{"formula": "MoSi2 grown by thermal ALD on Si-terminated tetragonal MoSi2(112) with sequential doses of Mo((CH3)3CN)2(N(CH3)2)2 and then SiH3N(CH3)2", "case": "doses: 10 Pa for 2 s then 100 Pa for 10 s, with 5 s purges", "xc": "a mean-field microkinetic model on rev-vdW-DF2 (worse than guessing on published processes)", "remark": "this model missed its lab check; growth from the precursor alone may be false; the model has no sink for the precursor's carbon, so any that stays limits growth; saturation is unsure, as dense layers rebuild the surface; self-limited growth, with solid Si3N4 favoured", "net number of Mo atoms deposited per unit area per cycle at 400 °C [atoms/nm²]": 16, "net number of Si atoms deposited per unit area per cycle at 400 °C [atoms/nm²]": 32}
{"formula": "thermal atomic layer deposition of Mo on Mo(110) from MoO2F2 and N2H4, with MoO2F2 dosed first", "case": "doses: 10 Pa for 2 s then 100 Pa for 10 s, with 5 s purges", "xc": "a mean-field microkinetic model on r2SCAN+rVV10//rev-vdW-DF2 (worse than guessing on published processes)", "remark": "this model missed its lab check; saturation is unsure, as dense layers rebuild the surface; no growth of Mo, with solid MoN favoured; that may be false, as this functional puts deposition too far uphill", "net number of Mo atoms deposited per unit area per cycle at 300 °C [atoms/nm²]": 0.00, "net number of Mo atoms deposited per unit area per cycle at 400 °C [atoms/nm²]": 0.00}
{"formula": "thermal ALD of Mo3Si on Si-terminated Mo3Si(110) from MoF5, then SiH4", "case": "doses: 10 Pa for 2 s then 100 Pa for 10 s, with 5 s purges", "xc": "a mean-field microkinetic model on RPBE//rev-vdW-DF2 (worse than guessing on published processes)", "remark": "this model missed its lab check; growth from the precursor alone may be false; some by-products' volatility is assumed; saturation is unsure, as dense layers rebuild the surface; self-limited growth, off the film's composition; the amount may depend on the film's assumed reach", "net number of Mo atoms deposited per unit area per cycle at 200 °C [atoms/nm²]": 3.5, "net number of Si atoms deposited per unit area per cycle at 200 °C [atoms/nm²]": 7.0, "net number of Mo atoms deposited per unit area per cycle at 300 °C [atoms/nm²]": 8.2, "net number of Si atoms deposited per unit area per cycle at 300 °C [atoms/nm²]": 16, "net number of Mo atoms deposited per unit area per cycle at 400 °C [atoms/nm²]": 8.3, "net number of Si atoms deposited per unit area per cycle at 400 °C [atoms/nm²]": 17}